Computed values

formula & space group & functional & partial DOS of Sc 3d states at EF per eV and Sc atom & partial DOS of Pt 5d states at EF per eV and Pt atom & partial DOS of Ga 4s states at EF per eV and Ga atom & partial DOS of Ga 4p states at EF per eV and Ga atom \\
\hline
Sc2PtGa2 & P4/mbm & DFT-r2SCAN & 0.86 & 0.20 & 0.015 & 0.24 \\